According to r²SCAN, SrPt4As6 in C2/c has a net moment of 0.00 μB per atom.
At the r²SCAN level, the (001) surface of Hf15VO32 in Cm shows a surface energy of 1.20 J/m².
At the r²SCAN level, the (110) surface of Fe4Co in I4/mmm shows an adsorption energy of whole H2 in r2SCAN of -0.35 eV.
According to r2SCAN+U, the (0 0 1) surface of Fe8TaO4(PO4)7 in P1 (remark: perhaps lowered by a distortion) has a surface energy of 0.64 J/m².
At the HSE06 level, HfSi53 in F-43m shows a density of 2.51 g/cm³ and an energy above competing phases of 82 meV/atom.
At the the study of a defect in HSE06 (with r2SCAN's lattice and size correction) level, nickel incorporated on the zinc sublattice (NiZn) in ZnO shows a defect's donor level by HSE06, below the conduction-band bottom of 1.57 eV and a defect's deepest level by HSE06, from the nearer band edge of 0.96 eV.
According to HSE06, Sr3LaNb3O12 in R3 has a volume of 13.3 Å³ per atom.
At the r²SCAN level, AuSiP in R3m shows a density of 6.98 g/cm³, an energy above competing phases of -115 meV/atom and a cohesive energy of 4.06 eV/atom.
According to the study of a defect (r2SCAN, against HSE06's band edges), selenium in an interstitial position (Se_i) in Zn2SnSiP4 in I-4 has a defect's formation energy in mid-gap, under the growth that favours it of 3.30 eV and an interstitial's formation energy in mid-gap, from its element of 2.49 eV.
At the PBEsol level, ScHf2N3 in P-3m1 shows a density of 10.87 g/cm³, an energy above competing phases of 9 meV/atom and a states at Fermi level of 0.25 per eV per atom.
According to r²SCAN, Pd4Sn3 in I4/mmm has an energy of formation of -0.39 eV per atom.
At the r²SCAN level, the (0 0 1) surface of YTa2N4 in Pnma shows a work function of 2.99 eV.
At the r2SCAN+rVV10 level, Gd3Pd4Si4 in Immm shows an energy of the cheapest swap of two unlike atoms of 0.71 eV.
According to HSE06, MgPSe2S in C2/m has a calculated least direct gap of 3.15 eV.
According to the study of a defect (r2SCAN, against HSE06's band edges, with one trapped carrier's self-interaction removed), Mg on In's site in calcite-type InBO3 in R-3c has a defect's formation energy in mid-gap, under the growth that favours it of 0.49 eV.
At the HSE06 level, Pr2ScNbO7 in Imma shows a density of 5.93 g/cm³ and an energy above competing phases of 27 meV/atom.